DFT results

Sr₂Pd₄P₃Sb (P4̄m2), V_Pd× defect (site 3 of 3), cell size N_atoms = 30 by HSE -> DOS near EF (about ±0.4 eV) 0.381 states/eV per atom
Sc₄Rh₇Ge₆ (Im3̄m) by HISS -> DOS near EF (about ±0.4 eV) 0.306 states/eV per atom
Sr₂PdNiAs₄ (Pm) by HSE -> DOS near EF (about ±0.4 eV) 0.282 states/eV per atom
Ba3Ta2CrO9 (P-3m1) by OFR2 -> DOS near EF (about ±0.4 eV) 0.144 states/eV per atom, spin polarization near EF -70.84 %, maximum site-projected spin moment 2.366 μ_B
Mg₃AlB₈ (P6/mmm), Al_Mg× defect (site 1 of 2), cell size N_atoms = 48 by PBEsol+D3 -> DOS near EF (about ±0.4 eV) 0.174 states/eV per atom
FeCu₂Al₄ (I4/mmm), Co_Cu defect, 10% Co-doped by r²SCAN -> DOS near EF (about ±0.4 eV) 0.485 states/eV per atom
LaIrGe₂Si (I4mm), Ir_La× defect, cell size N_atoms = 25 by r²SCAN -> DOS near EF (about ±0.4 eV) 0.310 states/eV per atom
δ-MoN (P6₃mc) by LDA -> DOS near EF (about ±0.4 eV) 0.391 states/eV per atom
Cu₃Sn (P6₃/mmc), Ta_Cu defect, substitution level 1/18 by GGA-PBEsol -> DOS near EF (about ±0.4 eV) 0.336 states/eV per atom
MgCdRh8Zn4Ge2 (I4/mmm) by r²SCAN -> DOS near EF (about ±0.4 eV) 0.319 states/eV per atom, excess enthalpy over a mechanical mixture of P4/mmm MgRh₄Zn₂Ge and P4/mmm CdRh₄Zn₂Ge 2.030 meV/atom
MgAl2 (Fddd), Zn substituting for Al (next to 8 Al and 4 Mg), 1 in 16 by GGA-PBEsol -> DOS near EF (about ±0.4 eV) 0.415 states/eV per atom
Pd3Se2 (R32), neutral Se interstitial, 45-atom cell by GGA-PBEsol -> DOS near EF (about ±0.4 eV) 0.422 states/eV per atom